DFT results

We ran LDA on Al₂CaAs₂ (space group No. 166) and found that its bulk modulus is 66 GPa. When CaPdGa2Ge (space group I4mm) is calculated with optB88-vdW, the bulk modulus is 62 GPa. When Zr2MoAg (space group P4/mmm) is calculated with SevenNet-l3i5 (machine-learned potential) (remark: doubtful: it relaxed to a cell whose proportions differ from the given one's by over 8%), the bulk modulus is 114 GPa. We ran PBEsol on SrCaMgTe3 (space group C2/c) and found that its bulk modulus is 40 GPa. We ran PBEsol on ZnCd₄MgSe₆ (space group No. 156) and found that its bulk modulus is 52 GPa. When VHfB₄ (space group No. 47) (1 + 1 superlattice) is calculated with PBEsol, the bulk modulus is 271 GPa. We ran PBEsol on strontium aluminum niobate (Sr₂AlNbO₆) (space group No. 123) and found that its bulk modulus is 177 GPa. We ran PBEsol+D3(BJ) on BeNaAs (space group No. 187) and found that its bulk modulus is 51 GPa. When Hf₃N (space group No. 182) is calculated with PET-OMat-S (machine-learned potential), the bulk modulus is 140 GPa. We ran PBEsol on Mo₃V₂Ta (space group No. 65) and found that its bulk modulus is 242 GPa. When PtRh₂Zr₂Y (space group No. 139) is calculated with r²SCAN, the bulk modulus is 140 GPa. When Cu₃Ag₂Co₃ (space group No. 156) is calculated with PET-OMat-S (machine-learned potential), the bulk modulus is 137 GPa.